Calculated properties

- amorphous SiO2 with 2.1 OSiMe3 and 2.1 OH per nm², band of the bend of OH bonded to Si (mixed with the Si-O stretch of OH bonded to Si; motion of the slab's own bonds; one mode per cell), 1.5 nm² cell: rev-vdW-DF2 (remark: such values missed their lab check in r2SCAN+rVV10; one small patch, and a learned potential made the glass) harm. freq. 967 cm^-1